La<sub>2</sub>InSi<sub>2</sub> [Immm, #71] was studied in r2SCAN meta-GGA, where its E<sub>form</sub> equals -0.71 eV/atom. Within DFT-LDA, Mg<sub>5</sub>Zn [P-62m, #189] is found to have an E<sub>form</sub> of 0.00 eV/atom. Ag2AuCu [P4/mmm] was studied in DFT (PBEsol), where its E<sub>form</sub> equals 0.02 eV/atom. Within r2SCAN meta-GGA, Nb<sub>2</sub>PdSi<sub>2</sub> [Immm, #71] is found to have an E<sub>form</sub> of -0.70 eV/atom. ScSb<sub>3</sub>STe<sub>5</sub> [Pm, #6] was studied in r²SCAN+D3(BJ), where its E<sub>form</sub> equals -0.52 eV/atom. SnMn2S6 [P-3m1] was studied in DFT-LDA (remark: doubtful: it includes the strain energy of another functional's geometry), where its E<sub>form</sub> equals -0.49 eV/atom. Within WC, Rb<sub>2</sub>CuAuO<sub>4</sub> [Amm2, #38] is found to have an E<sub>form</sub> of -0.86 eV/atom. BaAu<sub>2</sub>SnTe<sub>2</sub>Se<sub>2</sub> [C2, #5] was studied in MACE-MPA-0 (machine-learned potential), where its E<sub>form</sub> equals -0.64 eV/atom.